First-principles data

low-density a-InGaZnO₄ model with ρ = 5.53 g·cm⁻³, O atom (bonded to 1 In and 2 Ga; 3.79 Å from the defect) at an O vacancy holding two H (charge +2; as one H on metal and a hydroxyl; the missing O was bonded to 2 In, 1 Ga and 1 Zn; nearest metals Ga at 1.7 Å, Zn at 2.0 Å, In at 2.6 Å, In at 2.9 Å and Ga at 3.1 Å) by r2SCAN (remark: such values missed their lab check; a learned potential made the glass) -> quadrupole coupling C_Q of ¹⁷O 5.50 MHz, field-gradient asymmetry η 0.78